Simulation summary

The (11-20) surface plane of rhombohedral ScAlN2 (scandium aluminum nitride) (#166) (7.6 Å thin film) was studied in PBEsol, where its mean nearest-neighbor separation equals 2.011 Å, its film thickness t from the outermost nuclear positions equals 6.142 Å and its min. internuclear distance equals 1.937 Å.

monoclinic Ge2SSe (#11) was studied in LDA, where its me* equals 0.24 m₀.

Within PBE, a neutral silicon vacancy in tetragonal GeSiS4 (#82) (30-site supercell, all Δμ = 0 relative to the elemental phases) is found to have a formation enthalpy of 3.53 eV.

Within HSE06, In substituting for Hg in AgCuHgI4 (P222) (1 in 4) is found to have a theoretical largest spacing between adjacent energy levels near the Fermi level of 0.962 eV, a theoretical HOMO-LUMO gap of 0.223 eV, a total spin magnetic moment of the cell of 1 μB and a largest on-site spin moment of 0.237 μB.

Within vdW-DF, monoclinic NbMo2S6 (niobium molybdenum sulfide) (#8) (remark: doubtful: it includes the strain energy of another functional's geometry) is found to have an E_form of -1.00 eV atom⁻¹.

The (100) surface of SiGeO4 (Cmmm) (9.2 Å film) was studied in HSE06@PBE, where its electron affinity (EA) equals 4.99 eV.

Hg4ZnCdTe6 (C2) was studied in RPBE (remark: doubtful: it includes the strain energy of another functional's geometry), where its ΔE_mix vs. C2 Hg2ZnTe3 and C2 Hg2CdTe3 equals -0.946 meV/atom.

monoclinic intermetallic Co3NiCu2 (100) (#12) (8.3 Å thin film) was studied in LDA, where its work function Φ equals 5.23 eV.

Within PBE, Nb4Zn3Al6Si3 (Pmm2) is found to have an E_form of -0.32 eV atom⁻¹.

orthorhombic intermetallic Ag3Sn (#59) was studied in PBEsol, where its E_form equals -0.05 eV atom⁻¹. Experimentally, it has a formation enthalpy of -16.8 kJ/mol (298 K).

Within r2SCAN, substitutional gallium on the nickel site in orthorhombic NiCuO4 (nickel copper oxide) (#74) (1-in-4 replacement) (remark: doubtful) is found to have a N(E) within ~0.4 eV of EF of 0.329 states/eV per atom and a spin polarisation of the electronic states near the Fermi level of 69.35 %.

Within PBE, cubic intermetallic Al4Co3Ru (#229) is found to have a vt (polycrystal) of 4.323 km/s and a Debye temperature ΘD from the average sound velocity of 619.9 K.

Within SCAN, hexagonal intermetallic BaFe2Al9 (#191) (remark: doubtful) is found to have a N(E) within ~0.4 eV of EF of 0.502 states/eV per atom.

Within vdW-DF-C09, substitutional antimony on the vanadium site in hexagonal WVS4 (tungsten vanadium sulfide) (#187) (1-in-4 replacement) (remark: doubtful: it includes the strain energy of another functional's geometry) is found to have a substitution energy E_sub of 4.82 eV.

Within PBEsol, rhombohedral Al2CTe (11-20) (#160) (7.3 Å thin film) is found to have a mean nearest-neighbor separation of 2.090 Å, a film thickness t from the outermost nuclear positions of 6.565 Å and a min. internuclear distance of 1.857 Å.

Substitutional antimony on the germanium site (site 1 of 3) in orthorhombic Ge3Si5 (#25) (1-in-12 replacement) was studied in LDA (remark: doubtful: it includes the strain energy of another functional's geometry), where its substitution energy E_sub equals 0.91 eV.

wurtzite gallium arsenide (11-20) (12.0 Å thin film) was studied in PBE+D3 (remark: doubtful: it includes the strain energy of another functional's geometry), where its surface formation energy equals 0.69 J m⁻². Experiment gives GaAs (F-43m) a surface energy of 0.87 J/m² ((110) face, fracture energy, fracture experiments).

monoclinic WMoC (tungsten molybdenum carbide) (#14) was studied in PBE, where its volume equals 12.6 Å^3/atom.

Within PBEsol, Sc substituting for Hf in Hf3InN4 (Pm-3m) (1 in 24) (remark: doubtful) is found to have a N(E) within ~0.4 eV of EF of 0.348 states/eV per atom.

Within r2SCAN, a sheet of 1T-hafnium disulfide (#164) (3 ML) is found to have an ionization potential (IP) of 6.64 eV.

A neutral aluminum antisite on the gallium site in trigonal GaAlN2 (gallium aluminum nitride) (#156) (biaxially strained by +0.5% in the (0001) plane, cell of 36 atoms) was studied in HSE06@PBE, where its theoretical largest spacing between adjacent energy levels near the Fermi level equals 4.302 eV and its theoretical HOMO-LUMO gap equals 4.302 eV.

Within MACE-MPA-0 (machine-learned potential), substitutional zirconium on the titanium site in rhombohedral HfTiCO (#160) (1-in-7 replacement) is found to have a substitution energy E_sub of 0.09 eV.

Within r2SCAN, CuAu-type NaBi (110) (19.2 Å thin film) is found to have a N(E) within ~0.2 eV of EF of 0.431 states/eV per atom.

Within LAK, a neutral titanium vacancy in rutile titanium dioxide (#136) (supercell of 24 atoms, under oxygen-rich conditions) (remark: doubtful: it includes the strain energy of another functional's geometry) is found to have a formation enthalpy of 6.22 eV.

A neutral Ba-on-Zr antisite in Ba2ZrTiO6 (P4mm) (40-atom cell) was studied in LDA, where its average outward breathing displacement of the defect's nearest neighbours equals 0.200 Å and its largest displacement magnitude among host-lattice atoms equals 0.387 Å.

monoclinic HfZr2TiS6O2 (#5) was studied in r2SCAN (remark: doubtful: it includes the strain energy of another functional's geometry), where its ΔE_mix vs. C222 HfZr2TiO8 and C222 HfZr2TiS8 equals 207.7 meV/atom.

Zn substituting for Al in Ga3AlPAs3 (P1) (1 in 4) was studied in PBE, where its lattice parameter a equals 4.009 Å, its b-axis lattice constant equals 6.966 Å, its unit cell dimension c equals 6.954 Å, its average distance from the impurity site to the 4 nearest atoms equals 2.435 Å and its relative change in volume per atom equals -0.204 %.

Within r2SCAN, tetragonal Sr2FeO3Cl (100) (#129) (9.7 Å thin film) (remark: not the ground state) is found to have a theoretical electronic band gap of 0.00 eV.

A sheet of monoclinic MoSSe (#8) (2 ML) was studied in r2SCAN+D3(BJ), where its energy of cleavage equals 0.45 J m⁻².

monoclinic Fe5NiC2 (iron nickel carbide) (#5) was studied in PBEsol, where its volume equals 9.6 Å^3/atom.

Within PBEsol, gamma-lithium aluminate (001) (7.8 Å thin film) is found to have an ionization potential (IP) of 6.32 eV.

Zn4S3Te (Amm2) was studied in PBEsol, where its E_form equals -0.65 eV atom⁻¹.